crystal  symmetry  case  functional  remark  result
Si2N2O  Cmc21  Ru migration by the interstitial mechanism, path: the lowest for long-range travel along one line, charge +1  HSE06  a rival form or path lies close; the supercell may bias an open shell's anisotropy; not checked against measurements  strain derivative of the migration barrier for biaxial strain in the (001) plane (tensile positive) -105 meV/%; strain sensitivity of the diffusion (migration) barrier, ∂Em/∂ε, uniaxial stress along [100], tension positive 2 meV/%
cyclo[CH(O)CHCHCHCH]* + * → cyclo[CCH(O)CHCHCH]* + H* over Rh(211)  -  -  r2SCAN+rVV10//rev-vdW-DF2  not checked against measurements; the slab's lower magnetic state isn't used  reaction energy with each species adsorbed separately -0.16 eV
monoclinic P21/c phase of HfO2 with 6.25 cat.% Si and an uncompensated O-vacancy site fraction of 1.56%  -  stress-free, one quasi-random Hf30Si2O63 cell  r²SCAN  not checked against measurements  shortest cell edge in the pseudocubic setting 5.102 Å; bpc (apc ≤ bpc ≤ cpc) 5.113 Å; length of the longest pseudocubic cell edge 5.335 Å
wurtzite Al0.67Sc0.33N co-doped with Ti on 8.33% of cation sites and C on 8.33% of anion sites  -  stress-free, one quasi-random Al28Sc16Ti4C4N44 cell  r2SCAN+rVV10  -  stiffened longitudinal acoustic velocity along c 8.44 km s⁻¹
reaction AlH(iPr-amd)* → Al(iPr-amd)* + H* on Co(0001)  -  iPr-amd: N,N'-diisopropylacetamidinate  optB88-vdW//rev-vdW-DF2  the same calculation in rev-vdW-DF2 missed its lab check  Ea from the adsorbed reactant 0.24 eV
bare amorphous InGaZnO4  -  C atom (bonded to 3 F and C; C-F 1.33 to 1.39 Å, C-C 1.51 Å) of intact adsorbed hexafluoroacetylacetone (enol), coverage 0.86 per nm²  r2SCAN on r2SCAN+rVV10 geometries  one small patch, and a learned potential made the glass; at best metastable, as a reacted form is lower; a bond of the surface opens  ground-state q_Bader(C) 1.82 e; final-state Bader charge of C, including the core-hole charge 0.84 e; adsorbate Bader electron gain in the core-hole state (overstates charge transfer) 0.17
amorphous 1:4:1 indium-gallium-zinc oxide  -  O atom (bonded to 2 In and 2 Ga at 1.92 to 2.15 Å), defect-free, quenched sample 1  HSE06 on r2SCAN geometries  such values missed their lab check; a learned potential made the glass  electric quadrupole coupling constant C_Q of the O-17 nucleus 2.44 MHz
bare (0001)-oriented ruthenium surface  -  ordered monolayer of the phosphonic acid C6H7O3P (R-PO(OH)2 → RPO3H* + ½ H2, R = phenyl), 4.54 molecules per nm², 2 per cell  rev-vdW-DF2  not checked against measurements  energy change per molecule on reaction of the gas with the uncoated surface (negative if energy is released) -2.42 eV; ΔE_rxn per unit area (vs uncoated surface + gas, negative if exothermic) -11.0 eV/nm²; work function of the surface without the monolayer 5.34 eV
RuHCl(CO)3* + H* → RuCl(CO)3* + H2* on Al-terminated RuAl(100)  -  -  r2SCAN+rVV10//rev-vdW-DF2  this method puts whole depositions too far uphill  reaction energy with each species adsorbed separately 0.15 eV
aqueous species Bi(NH3)6(H2O)³⁺  -  capped octahedral, singlet  B3LYP-D4/C-PCM with no outer waters  -  shortest bond length from Bi to ammonia 2.486 Å; longest bond length from Bi to ammonia 2.622 Å; distance between bismuth and the coordinated water oxygen 2.759 Å
interstitial O2 molecule in 3:1:2 amorphous In-Ga-Zn oxide (ratio In:Ga:Zn)  -  at a site beside a void where it rests at charge 0 as a triplet O2 molecule, with O bonded to no metal, and O bonded to no metal  HISS  a learned potential made the glass; not checked against measurements, and a related check on crystals missed; one site in one model; includes a lasting rearrangement of the glass  (0/−2) charge transition level below the CBM 1.25 eV; (0/−1) charge transition level below the CBM 1.81 eV; (−1/−2) charge transition level below the CBM 0.68 eV
Al5 W1(10-11) surface  P6322  outer planes as cut: Al/Al/Al/Al at depths of 0.0/0.3/0.6/1.0 Å, number 3 by rising energy of 3 such terminations, which differ deeper down  optB88-vdW//rev-vdW-DF2  not checked against measurements  E_vac − EF 4.36 eV